the gas-phase reaction Al3H3(CH3)6 → 3 AlH(CH3)2 was studied in CCSD(T)//PBE0-D3(BJ) (remark: not checked against measurements), where its dissociation enthalpy at 298 K equals 243.4 kJ/mol.
Within r2SCAN+rVV10//rev-vdW-DF2, Ru(CH3C(O)CHC(CH2)O)(acac)2 adsorbed on Ru(0001) precovered with 15.7 Si per nm² (1.59 nm² cell, acac: acetylacetonate) (remark: the same calculation in rev-vdW-DF2 missed its lab check on clean surfaces; close to its periodic image, so may depend on the cell's size; the search may have missed a lower arrangement of the layer; it binds differently on the clean surface) is found to have a change in adsorption energy from the clean surface (positive if weaker) of 1.38 eV.
an additional B atom in a-Ta2N (in one cell, at the highest saddle of the easiest endless path, with nearby atoms N 1.61, Ta 2.30, Ta 2.39, Ta 2.49, Ta 2.67, Ta 2.68 Å away, without zero-point energy) was studied in PBEsol on rescaled r2SCAN geometries (remark: not checked against measurements; for H in metallic glasses such barriers are mostly above the measured ones; a learned potential made the glass), where its activation energy of permeation (per atom, from α-rhombohedral B) equals 1.12 eV and its activation energy of diffusion equals 2.83 eV.
nitrogen substituting for oxygen in amorphous indium gallium zinc oxide (In:Ga:Zn = 1:3:2) (averaged across sites) was studied in HISS (remark: a learned potential made the glass; not checked against measurements, and a related check on crystals missed; a single hole may be bound too weakly), where its transition level below conduction band (+1/0) equals 1.74 eV, its transition level below conduction band (0/-1) equals 1.44 eV, its transition level above valence band (+1/0) equals 2.02 eV and its transition level above valence band (0/-1) equals 2.31 eV.